Simulation summary

| compound | space group | method | remark | result |
|---|---|---|---|---|
| LuScV2O8 | I-4 | r2SCAN | - | ω_max(Γ) of the simulation cell 839.8 cm^-1; ΔE_mix vs. I41/a LuVO₄ and I41/a ScVO₄ 5.958 meV per atom |
| orthorhombic WSnO₄ | Cmmm, No. 65 | PET-OMat-S (machine-learned potential) | doubtful: it relaxed to a cell whose proportions differ from the given one's by over 8% | ω_max(Γ) of the simulation cell 717.3 cm^-1 |